Q: What does r2SCAN give for Mg$_6$RhGa$_2$ (P$\bar{6}$2m, No. 189)?
A: The bare conduction-electron plasma energy E$_p$ is 4.95 eV, the smallest principal value of unscreened ħω_p is 4.70 eV, the lowest plasmon energy is 12.39 eV, the localized surface plasmon resonance quality factor −ε$_1$/ε$_2$ at 633 nm is 0.67, the solar absorptance of an opaque sample is 27 % and the visible light transmittance of a 10 nm film is 18 %.

Task: estimate the r2SCAN result for ScNiAs2 (P4/nmm).
Answer: Sc 3d orbital occupancy per atom 1.9, occupied Sc 3d band centre relative to E$_F$ -2.55 eV, Ni 3d orbital occupancy per atom 8.9, occupied Ni 3d band centre relative to E$_F$ -2.12 eV, As 4s orbital occupancy per atom 1.7 and occupied As 4s band centre relative to E$_F$ -11.55 eV

Q: What does r2SCAN+rVV10 give for InAlCl6 (C2)?
A: The nearest-neighbour bond length d(Al–Cl) is 2.33 Å and the nearest-neighbour bond length d(In–Cl) is 2.52 Å.

Q: What does r2SCAN give for Mg$_6$Cu$_2$Ag (Immm, No. 71)?
A: The absorption cross section per unit volume of a small sphere in water from 400 to 700 nm is 10 μm²/μm³ and the absorption cross section per unit volume of a small sphere in water from 700 to 1350 nm is 1.6 μm²/μm³.

Task: estimate the r2SCAN result for LaAgZnGe$_2$ (I$\bar{4}$m2, No. 119).
Answer: La 5d orbital occupancy per atom 2.2, occupied La 5d band centre relative to E$_F$ -2.97 eV, La 4f orbital occupancy per atom 0.2, occupied La 4f band centre relative to E$_F$ -1.80 eV, Ag 4d orbital occupancy per atom 9.7 and occupied Ag 4d band centre relative to E$_F$ -5.80 eV

Task: estimate the r2SCAN result for Zr$_2$Rh$_3$Ge (P6$_3$/mmc, No. 194).
Answer: lightness (L*) 82, CIELAB a* 0.00, colour coordinate b* 4 and colour coordinate C* (CIELAB) 4

Task: estimate the r2SCAN result for HfTi$_6$Bi (Amm2, No. 38).
Answer: (ρλ)_max (worst transport axis) 38.2 ×10⁻¹⁶ Ω m²

Task: estimate the r2SCAN+rVV10 result for C$_{18}$H$_{28}$FeN$_{14}$O$_2$Se$_2$ (P$\bar{1}$, No. 2).
Answer: in-plane electron effective mass 8.4 mₑ, electron density-of-states effective mass 7.0 mₑ, conduction band effective density of states N$_c$ at 300 K 4.6e+20 cm^-3, energy of the next conduction band above the lowest one 0.00 eV, m$_h$ 5.7 mₑ and in-plane hole effective mass m*$_h$,∥ 24 mₑ

Task: estimate the r2SCAN result for BaTbPuO$_6$ (P$\bar{3}$1c, No. 163).
Answer: Pu site magnetic moment without 4f moments 1.16 Bohr magnetons and O site magnetic moment without 4f moments -0.06 Bohr magnetons

Task: estimate the r2SCAN result for NpCm$_2$O$_6$ (P$\bar{3}$m1, No. 164).
Answer: hole effective mass m$_h$* in the (001) plane 6.5 mₑ and c-axis hole mass m$_h$,c 20 mₑ

Q: What does r2SCAN give for FeNi$_9$Ge$_2$ (P4/mmm, No. 123)?
A: The Ge 4p orbital occupancy per atom is 3.1 and the occupied Ge 4p band centre relative to E$_F$ is -4.98 eV.

Q: What does r2SCAN give for Ca$_3$Ag$_2$Sn$_4$ (C2/m, No. 12)?
A: The absorption cross section per unit volume of a small sphere in water from 400 to 700 nm is 12 μm²/μm³ and the absorption cross section per unit volume of a small sphere in water from 700 to 1350 nm is 7.0 μm²/μm³.

Q: What does r2SCAN+rVV10 give for ZnIn$_5$Se$_8$ (F$\bar{4}$3m, No. 216)?
A: The occupied Se 4p band centre relative to E$_F$ is -3.95 eV.

Q: What does r2SCAN+U shifted to the HSE06 gap give for K$_3$Ni$_2$AsO$_6$ (C2/m, No. 12)?
A: The photon energy at which the direct absorption coefficient reaches 1 μm⁻¹ is 5.02 eV, the calculated absorption onset energy minus bandgap is 0.73 eV, the photon energy at which the direct absorption coefficient reaches 10 μm⁻¹ is 5.17 eV, the absorption coefficient at 589 nm from direct transitions is 0.00 per μm and the limiting efficiency of a 0.5-micrometre-thick solar cell based on the direct absorption spectrum is 0.0 %.

Q: What does r2SCAN give for Pt9Zn2Ga (P4/mmm)?
A: The electronic density of states at the Fermi level N(E$_F$) is 0.77 per eV per atom.

Q: What does r2SCAN give for Au$_7$P$_{10}$I (P$\bar{6}$2m, No. 189)?
A: The electron density-of-states effective mass is 0.47 mₑ, the conduction band effective density of states N$_c$ at 300 K is 8.2e+18 cm^-3, the energy of the next conduction band above the lowest one is 1.13 eV, the m$_h$ is 0.63 mₑ, the valence-band density-of-states effective mass is 1.8 mₑ and the valence-band effective DOS at 300 K is 6.2e+19 cm^-3.